First-principles data

Task: estimate the PET-MAD, in a cluster expansion on structures that the potential relaxed and DFT didn't result for Pd₆SiAs₂ (P6̄2m, #189) (pair: As Si) (remark: or higher).
Answer: temperature for complete loss of chemical long-range order from an MLIP cluster expansion (CE) 4000 K